Computed values

We ran r2SCAN meta-GGA on S2 Se1 Zn3 (P63mc) (at 2 GPa) and found that its computed E_g (direct) is 2.294 eV.

We ran DFT-LDA on bcc elemental ruthenium (remark: doubtful: it includes the strain energy of another functional's geometry) and found that its energy relative to fcc is 564.5 meV per atom.

We ran SCAN0 on Cs4 K1 P2 Rb1 (P-6m2) and found that its computed E_g (direct) is 1.530 eV.

When O4 Pt1 Si2 (P21/c) (-1% uniaxial strain along [100]) is calculated with rev-vdW-DF2, the cell volume per atom is 10.7 Å³ per atom.

We ran GGA-PBEsol on Co1 Ir1 Ti4 (P4/mmm) (remark: doubtful) and found that its largest local spin magnetic moment μ_spin is 0.303 μB.

When Nb4W2Mo3 (P-3m1) is calculated with HSE06 hybrid DFT, the computed band-gap energy is 0.00 eV.

We ran HSE06 hybrid DFT on Al1 B4 N5 (I-4) (+3% uniaxial strain along [001], other dimensions held) and found that its computed band-gap energy is 5.09 eV.

When I1 Lu3 O4 (P4/mmm) is calculated with GGA-PBEsol, the K_0 is 70 GPa.

When Mn3 Nb2 Ti1 (P4/mmm) (+1.2% uniaxial strain along [001]) is calculated with r2SCAN meta-GGA, the N(E) within ~0.2 eV of E_F is 0.528 states/eV per atom, the spin polarization P close to the Fermi level is -47.18 %, the largest local spin magnetic moment μ_spin is 0.576 μB, the energy difference ΔE with respect to the unstrained lattice is 2.132 meV per atom and the uniaxial stress σ (positive in tension) is 3.906 GPa.

We ran PET-OMAD-S (machine-learned potential) on Ge2 Mo1 V2 (P4/mbm) and found that its formation energy is -0.23 eV per atom.

We ran HLE16 on C5H5ClISb (P21/m) and found that its harmonic mean of the directional hole effective masses is 1.428 m₀.

We ran SevenNet-l3i5 (machine-learned potential) on Fe3 Mn3 Ni4 Pt2 (P2/m) (remark: doubtful: it relaxed to a cell whose proportions differ from the given one's by over 8%) and found that its cell volume per atom is 12.2 Å³ per atom.

When F1 Li3 O4 S1 (P-43m) is calculated with GGA-PBEsol, the C11 is 79.57 GPa, the C12 is 61.91 GPa and the C44 is -184.0 GPa.

We ran PBEsol+DMFT on Ag3 Al1 Co4 (Cm) and found that its computed band-gap energy is 0.00 eV.

When Se6 Tl1 U2 (Immm) (+2.4% biaxial strain in the (001) plane) is calculated with GGA-PBEsol, the N(E) within ~0.2 eV of E_F is 1.561 states/eV per atom, the spin polarization P close to the Fermi level is 92.19 %, the largest local spin magnetic moment μ_spin is 1.712 μB, the energy difference ΔE with respect to the unstrained lattice is 11.06 meV per atom and the average in-plane stress (tensile positive) is 2.668 GPa.

When As3 Ga5 In1 P3 (Pmm2) is calculated with DFT-LDA, the cell volume per atom is 21.9 Å³ per atom.

We ran r2SCAN meta-GGA on Be2Zn3Se3Te2 (R3m) (at 1 GPa) and found that its cell length a is 3.986 Å, its unit-cell edge length c is 48.83 Å, its calculated density is 5.238 g/cm^3, its mean nearest-neighbor separation is 2.365 Å and its average distance from the Be site to its 4 nearest neighbors is 2.364 Å.

When Nb1 Ni1 Ta1 (Fmmm) is calculated with PBEsol+DMFT, the largest persistent d-electron local moment in the paramagnet is 0.131 μB, the largest equal-time local magnetic moment of any d shell is 1.748 μB and the quasi-particle mass in units of the bare band mass is 1.105.

When Ti2Fe2Rh2GaAl (P-4m2) is calculated with PBEsol+SOC, the computed band-gap energy is 0.00 eV.

When Mg4CdZnS6 (P2/m) is calculated with GGA-PBEsol (remark: without LO-TO splitting), the top zone-centre optical mode is 372 cm⁻¹.

We ran PET-MAD-S 1.6 (machine-learned potential) on Bi2 Cs2 S1 Sc2 (I4/mmm) and found that its softest optical mode frequency at q = 0 (negative if unstable) is 43.63 cm⁻¹.

In experiments on unstrained RuP4 (r, CdP4 type, P21/c), the band gap is 0.38 eV (powder, 300 to 500 K, thermal gap, twice the resistivity activation energy, resistivity vs temperature). When RuP4 (C2221) (on the lattice of FeP4) is calculated with HSE06 hybrid DFT, the computed band-gap energy is 1.33 eV.

We ran HSE06 hybrid DFT on Mg1 S6 Se1 Zn6 (R3m) (at 0.5 GPa) and found that its computed band-gap energy is 2.78 eV.

When La1 O8 Ta2 Y1 (I-4) is calculated with HSE06 hybrid DFT, the computed band-gap energy is 6.15 eV.